Calculated properties

crystal & symmetry & theory & density of states within about 0.4 eV of the Fermi level [states/eV per atom] & highest zone-centre vibration of the computed cell [cm⁻¹] \\
\hline
orthorhombic La$_{3}$Ni$_{2}$ & Fmmm, no. 69 & r2SCAN & 1.049 & 121.0 \\